[AM05] Sn2Ge2SeTe3 (P-1) (remark: doubtful: the gap is so narrow that the bands may be crossed or inverted): computed band gap = 0.14 eV
[hybrid DFT (HSE06)] intermetallic CaNiGa2 (110) surface (Cmcm), 7.4 Å film: computed band gap = 0.00 eV
[DFT-PBEsol] K2NiF4-type Ca2GeO4 (I4/mmm) (remark: doubtful: it relaxed to a cell whose proportions differ from the given one's by over 8%): computed band gap = 3.22 eV
[HSEsol+SOC] Ta2RuAl3 (P63/mmc): computed band gap = 0.00 eV
[DFT-PBEsol] KCaClBr2 (Cmcm), (100) surface, 8.4 Å film: computed band gap = 3.71 eV
[HSE06+D3(BJ)] Y4O2IBr3 (Cm): computed band gap = 0.44 eV
[DFT-PBEsol] intermetallic Ag3Cu2Al3 (11-20) surface (P3m1), 4.3 Å film: computed band gap = 0.00 eV
[hybrid DFT (HSE06)] Sc2Pt5Zn (Pbam), (100) surface, 13.9 Å film: computed band gap = 0.00 eV
[r2SCAN+D3(BJ)-ATM] aluminum vanadium oxide (Al2VO5) (Cmcm) (remark: doubtful: the gap is so narrow that the bands may be crossed or inverted): computed band gap = 0.07 eV
[HISS] Al2SiTe (I-42d): computed band gap = 1.82 eV
[hybrid DFT (HSE06)] intermetallic IrPt3 (111) surface (Pm-3m), 13.5 Å film: computed band gap = 0.00 eV
[DFT-PBEsol] V5Cr (P63/mmc), (10-10) surface, 8.5 Å film: computed band gap = 0.00 eV
[DFT (r2SCAN)] Mg2Y3Au2AgIn (110) surface (Amm2), 5.8 Å film: computed band gap = 0.00 eV
[hybrid DFT (HSE06)] Hf3Ti2S5Se5 (Cm): computed band gap = 0.68 eV
[hybrid DFT (HSE06)] barium tin telluride (BaSn2Te3) (P-1), (010) facet, 20.9 Å film: computed band gap = 0.91 eV
[hybrid DFT (HSE06)] intermetallic Mg4Pd5Cu (101) surface (P4/mmm), 12.3 Å film: computed band gap = 0.00 eV
[AM05] Ga2SiSe (I-42d): computed band gap = 0.94 eV
[DFT-PBEsol] Ta4VRe6Si (Amm2): computed band gap = 0.00 eV
[vdW-DF2] intermetallic Rh5Ni (110) surface (P4/mmm), 7.5 Å film: computed band gap = 0.00 eV
[HISS+SOC] Ag2HgSiSe3Te (Cm), (010) surface, 4.2 Å film: computed band gap = 2.60 eV
[DFT (r2SCAN)] intermetallic SrAg2Bi2 (P4/nmm): computed band gap = 0.00 eV
[DFT (r2SCAN)] intermetallic Ba3Ca (11-20) surface (P-6m2), 6.3 Å film: computed band gap = 0.00 eV
[DFT (r2SCAN)] Na2AgPO4 (100) surface (I-42m), 7.2 Å film: computed band gap = 0.31 eV
[rVV10] SiTe2 (P21/c): computed band gap = 0.34 eV
[DD-r2SCANH] rubidium lithium zinc selenide (RbLiZnSe2) (I-4m2): computed band gap = 3.69 eV
[B3LYP] NaCu3Hg2Ge2S8 (C2): computed band gap = 1.64 eV
[hybrid DFT (HSE06)] V, (0001) film, about 11 Å thick, with Mn for the outermost V: computed band gap = 0.00 eV
[mBEEF] Te2As2S (P-1): computed band gap = 0.28 eV
[WC] TaAlSi (P3212), (0001) surface, 13.5 Å film: computed band gap = 0.00 eV
[LAK] 1T-NbTe2: computed band gap = 0.00 eV [lab value: NbTe2 (phase not stated): band gap 0 eV (metallic, no gap)]
[DFT-PBEsol] intermetallic Ni3Cu (R-3m): computed band gap = 0.00 eV
[DFT (LDA)] intermetallic AuAl8 (001) surface (I4/mmm), 6.0 Å film: computed band gap = 0.00 eV